## Co2Al in P-3m1
DFT (r2SCAN) results
μ_Al: -0.05 μ_B

## LaNiHf2N4 in Cmcm
DFT (r2SCAN) results
μ_Ni: 0.71 μ_B